Calculated properties

a 0.5-micrometre layer of GaAs containing 1 × 10¹⁵ dopant atoms per cubic centimetre was studied in diode avalanche simulation with ionisation coefficients from HSE06-matched PBE bands and PBE phonons, where its breakdown voltage equals 17.1 V.
Within r²SCAN+rVV10, the tungsten molybdenum sulfide WMo₂S₆ [Cmcm] is found to have a formation energy of -0.97 eV/atom.
Within r²SCAN+rVV10, BaLa5In2 [P4/mmm] is found to have a density of 6.62 g/cm³, an energy above competing phases of 68 meV/atom, a cohesive energy of 3.91 eV/atom and a states at Fermi level of 1.05 per eV per atom.
Within r²SCAN with independent particles and G0W0's gap, Ca₂(PO₄)I [Pbcm] (gap: G0W0, wavelength: 589, thickness: 500) is found to have a spread of the onset of absorption between polarisations of 0.67 eV, an absorption coefficient at 589 nm of 0.00 per μm, a limiting solar efficiency of a film 500 nm thick of 0.0 %, an electronic permittivity by independent particles of 3.25 and a Abbe number of 52.9.
Within r2SCAN, a half-Heusler MgNiSb(1 1 1) slab (without spin polarization) is found to have a surface energy of 1.09 J/m2.
DCPA (CaHPO₄) [P2₁] was studied in PBEsol, where its magnetic moment equals 0.00 μB/atom.
Ra₃SiO [Pnma] was studied in r²SCAN+rVV10, where its volume equals 33.5 Å³/atom.
intermetallic YPt [Pm-3m] was studied in r2SCAN, where its magnetic moment equals 0.00 μB/atom.
the mercury molybdenum oxide Hg₃MoO₆ [C2] was studied in r²SCAN+rVV10, where its volume equals 15.2 Å³/atom.
an antiperovskite La₃AlN(1 1 1) slab was studied in r²SCAN+rVV10, where its surface energy equals 1.24 J/m2.
RhPd8B [P-31m] was studied in r2SCAN, where its volume equals 14.2 Å³/atom.
intermetallic CsBaAu₄ [P6/mmm] was studied in r2SCAN, where its density equals 9.46 g/cm³, its energy above competing phases equals 1 meV/atom, its cohesive energy equals 3.30 eV/atom and its states at Fermi level equals 0.25 per eV per atom.
The (110) surface of BaAcTl2 [Fm-3m] was studied in r²SCAN+rVV10, where its work function equals 2.99 eV.
Within evGW0 from r²SCAN, Ba₂(PO₄)I [Pbcm] is found to have a least direct gap by evGW0 of 6.75 eV.
Li4SiTeS3 [Pnma] was studied in r2SCAN, where its density equals 2.56 g/cm³, its energy above competing phases equals 33 meV/atom and its cohesive energy equals 3.64 eV/atom.
Within HSE06, the indium tin fluoride InSnF₃ [R-3] is found to have a calculated least direct gap of 3.49 eV.
Within PBE+D3, the gallium zirconium tantalum oxide GaZrTaO₆ [P4₂nm] is found to have a formation energy of -2.75 eV/atom.
Sn2SiO4 [C2/c] was studied in r²SCAN+rVV10, where its calculated band gap equals 1.15 eV.
Within r2SCAN, the gadolinium platinum aluminum germanide Gd₂PtAl₆Ge₄ [R-3m] is found to have a formation energy of -0.64 eV/atom.
Within r2SCAN, Cs₂Mg(OCN)₄ [I-42m] is found to have a density of 1.43 g/cm³, an energy above competing phases of 144 meV/atom and a cohesive energy of 5.28 eV/atom.
Within r²SCAN+rVV10, Ba₅Al₄Si₄H₆ [R3m] is found to have a calculated least direct gap of 1.09 eV.
Within VASP (LDA), Ge knocked out of SiC at −2.5% strain is found to have a displacement threshold of 30.4 eV, a least electron energy that displaces of 624 keV, a barrier against return of 0.886 eV and a pair's relaxation volume of 11.9 Å³.
the barium aluminum tin fluoride Ba₃AlSnF₅ [R3m] was studied in r2SCAN, where its density equals 4.87 g/cm³, its energy above competing phases equals 45 meV/atom and its cohesive energy equals 4.93 eV/atom.
Within vdW-DF-cx, PbMgGe2Cl14 [P-3] is found to have a formation energy of -1.12 eV/atom.